{"formula": "TaIrO₅", "sg": "No. 62", "xc": "r²SCAN+rVV10", "mass per unit volume [g/cm³]": 10.60, "decomposition energy (negative if stable) [meV per atom]": 23, "atomisation energy per atom [eV/atom]": 6.28, "density of states at the Fermi energy [per eV per atom]": 0.12}
{"formula": "Be₄CrH₄", "sg": "No. 139", "xc": "PBEsol", "mass per unit volume [g/cm³]": 2.29, "decomposition energy (negative if stable) [meV per atom]": 231, "density of states at the Fermi energy [per eV per atom]": 0.03}